The (100) surface of Ag2AlBSe4 [I-4] (8.6 Å film) was studied in HSE, where its valence band maximum below the vacuum level equals 6.04 eV. Within HSE, CaPb2SnTe2S2 [P2/m] (remark: doubtful) is found to have a directional harmonic mean hole mass ⟨1/mh*⟩⁻¹ of 0.070 m_0. Within r²SCAN, Y₂NbIr₃ [P6₃/mmc, No. 194] is found to have a lattice parameter a of 5.609 Å and a cell length c of 8.251 Å. Within r²SCAN, tin-site antimony in Pt₇Sn [Fm3̄m, No. 225] (site fraction 1/4) is found to have a near-Fermi-level density of states (DOS, window half-width ≈ 0.4 eV) of 0.933 states/eV per atom. Within PBEsol+DMFT, Mn2B [Fddd] is found to have a calculated electronic band gap of 0.00 eV. In experiments on Mn2B (phase not stated), the band gap is 0 eV (a metal, no gap). The (10-10) surface of Hf3Ir2RhAl3 [P-62m] (12.4 Å film) was studied in HSE, where its calculated electronic band gap equals 0.00 eV. Within HSEsol, sulfur-site arsenic (site 1 of 2) in SrGa₂S₄ [Cccm, No. 66] (site fraction 1/32) is found to have a calculated largest spacing between adjacent energy levels near the Fermi level of 1.855 eV, a calculated occupied-unoccupied gap of 1.367 eV, a total magnetization of the cell of 1 Bohr magnetons and a largest local magnetic moment (spin contribution) of 0.362 Bohr magnetons. In the lab, undoped SrGa2S4 (orthorhombic, Fddd) shows a band gap of 4.4 eV. Within GGA-PBEsol, Sc8Co3Au3Cu2 [I4/mmm] is found to have a near-Fermi-level density of states (DOS, window half-width ≈ 0.4 eV) of 0.737 states/eV per atom and a mixing energy relative to Sc₄Au₃Cu and Sc₄Co₃Cu in the P4/mmm structure of 48.52 meV atom⁻¹. Within GGA-PBEsol, oxygen-site bromine in ilmenite CdSnO₃ (site fraction 1/24) is found to have a substitutional energy of 3.15 eV. Within r²SCAN, ZrPt5Sb [P4/mmm] is found to have a lattice parameter a of 4.021 Å and a cell length c of 7.672 Å. A neutral silicon interstitial in Y₃NiIn₃Si₂ [P31m, No. 157] (27-atom cell, μi = μi(pure element)) was studied in r²SCAN, where its E_form equals 2.56 eV. Oxygen-site nitrogen (site 2 of 6) in MoW₂O₈ [Amm2, No. 38] (6.25% N-doped) was studied in HSEsol, where its near-Fermi-level density of states (DOS, window half-width ≈ 0.4 eV) equals 0.132 states/eV per atom. Zr₅NiZn₄(110) surface [P4/mmm, No. 123] (thickness t = 9.2 Å) was studied in GGA-PBEsol, where its work function Φ equals 4.05 eV. Fe2ZnAl [I-4m2] was studied in GGA-PBEsol, where its minimum optical phonon frequency ω_min at the Γ point (imaginary modes negative) equals 161.5 1/cm. BaPd₈P₂ [C2/m, No. 12] was studied in MACE-MPA-0 (machine-learned potential), where its formation energy equals -0.53 eV atom⁻¹. The (100) surface of Li2SrSnSe4 [I-42m] (3.5 Å film) was studied in TASK, where its electron affinity (EA) equals 3.19 eV. RhZn₂Ga(0001) surface [P6₃/mmc, No. 194] (thickness t = 4.0 Å) was studied in r²SCAN+D3(BJ) (remark: doubtful), where its near-Fermi-level density of states (DOS, window half-width ≈ 0.2 eV) equals 0.521 states/eV per atom. Within GGA-PBEsol, neutral antisite gold on the copper sublattice (site 2 of 2) in MnAu₁₂Cu₃ [P4/mmm, No. 123] (supercell of 32 atoms) is found to have a spin polarization P close to the Fermi level of -11.93 %, a total magnetization of the cell of 9.038 Bohr magnetons and a largest local magnetic moment (spin contribution) of 4.169 Bohr magnetons. Within HSE, CoNi₅ [Cmmm, No. 65] (remark: doubtful: the cells may be in different spin or electronic states, so their differences needn't come from the stated change) is found to have a near-Fermi-level density of states (DOS, window half-width ≈ 0.4 eV) of 0.356 states/eV per atom, a spin polarization P close to the Fermi level of -44.86 % and a largest local magnetic moment (spin contribution) of 2.134 Bohr magnetons. Within rev-vdW-DF2, NbW₂SSe₅ [Cm, No. 8] is found to have a formation energy of -0.72 eV atom⁻¹. Selenium-site arsenic in ordered CuGa₀.₅Al₀.₅Se₂ [I4̄2m, No. 121] (site fraction 1/16) was studied in r²SCAN, where its lattice parameter a equals 5.529 Å, its cell length c equals 11.35 Å, its average distance from the dopant site to its 4 nearest neighbors equals 2.367 Å and its lattice volume change on a per-atom basis equals 0.039 %. Bismuth-site selenium in Bi₂Si₃O₉ [P6₃/m, No. 176] (site fraction 1/4) was studied in optB88-vdW, where its total magnetization of the cell equals 0.999 Bohr magnetons and its largest local magnetic moment (spin contribution) equals 0.450 Bohr magnetons. Niobium-site cadmium (7-fold site) in Nb₃B₄ [C2/m, No. 12] (site fraction 1/15) was studied in TM (remark: doubtful: it includes the strain energy of another functional's geometry), where its substitutional energy equals 3.86 eV. The (010) surface of Ti6CoCu5 [Cmm2] (6.5 Å film) was studied in HSE (remark: doubtful: it includes the strain energy of another functional's geometry), where its E_surf equals 1.82 J m-2.